Calculations on arsenopyrite-type OsAsS with PBEsol yield an average distance from the Os site to its 7 nearest neighbors of 2.463 Å.